Within DFT (PBEsol), Co5AuSn2 [Amm2] (on the lattice of Pd5AuSn2) is found to have a density of states within about 0.2 eV of the Fermi energy of 1.584 states/eV per atom, a spin polarization around the Fermi energy of -70.13 % and a highest spin magnetic moment among all atomic sites of 1.855 Bohr magnetons.